Computed values

According to r2SCAN+rVV10//rev-vdW-DF2, Cu(C₂H₄) adsorbed on the Al-terminated θ-CuAl₂(001) surface (remark: the same calculation in rev-vdW-DF2 missed its lab check; some starts fell apart, so it may be short-lived) has a formation energy (against Cu(s), CH4(g) and H2(g)) of 1.93 eV.